Q: What does r2SCAN meta-GGA give for a (010) slab of CaBiVO5 (Pbca, orthorhombic) (terminated by O over Ca, from the bulk band edges)?
A: The ionization energy is 6.36 eV.

Q: What does HSE06 hybrid DFT give for a (11-20) slab of Ge3TeSe2 (P3m1, trigonal) (terminated by Ge3TeSe2 over Ge3TeSe2, from the bulk band edges)?
A: The ionization energy is 4.74 eV.

Task: estimate the HSE06 hybrid DFT result for a (10-2) slab of Hg2SnS2Br2 (P2_1/c, monoclinic) (terminated by S over Hg, S and Sn, from the bulk band edges).
Answer: ionization energy 5.82 eV

Task: estimate the HSE06 hybrid DFT result for a (100) slab of Bi2(SeO3)3 (P2_1/c, monoclinic) (terminated by O over Se, from the bulk band edges).
Answer: ionization energy 7.38 eV

Task: estimate the r2SCAN meta-GGA result for the (100) surface of KBaAsO4 (Pnma) (ending in K over O, 2 O, As and BaO, from the bulk band edges).
Answer: ionization energy 6.27 eV

Q: What does HSE06 hybrid DFT give for the (100) surface of Mg2NF (I41/amd) (ending in Mg2NF over Mg2NF, from the bulk band edges)?
A: The ionization energy is 4.76 eV.

Q: What does r2SCAN meta-GGA give for a (11-22) slab of SrPdWO6 (P312, trigonal) (terminated by a half-occupied layer of O over O, a half-occupied layer of O and SrPdW, from the bulk band edges)?
A: The ionization energy is 7.14 eV.

Task: estimate the HSE06 hybrid DFT result for a (010) slab of KOH·4H2O (P2_1/c, monoclinic) (terminated by H over H and O, from the bulk band edges).
Answer: ionization energy 6.84 eV

Task: estimate the HSE06 hybrid DFT result for a (110) slab of AgSiF5 (C2/c, monoclinic) (terminated by F over F, from the bulk band edges).
Answer: ionization energy 9.87 eV

Task: estimate the HSE06 hybrid DFT result for the (0001) surface of CaCo(CO3)2 (R-3) (ending in half a plane of Co over CO3, from the bulk band edges).
Answer: ionization energy 6.99 eV

Task: estimate the r2SCAN+U result for a (111) slab of Mg5NiO6 (C2/m, monoclinic) (terminated by Mg2O2 over MgNiO2, from the bulk band edges).
Answer: ionization energy 5.23 eV

Task: estimate the HSE06 hybrid DFT result for the (110) surface of AsSe2 (C2/m) (ending in As over AsSe, from the bulk band edges).
Answer: ionization energy 5.09 eV